Simulation summary

formula	symmetry	case	theory	work function [eV]
Mo2NbW	F-43m, #216	(110) facet, film thickness 9.0 Å	DFT-PBEsol	4.66
Fe4Ni	-	(10-11) film, about 8 Å thick ({733} on the underlying cubic axes), with Ru for the outermost Fe	DFT-PBEsol	4.73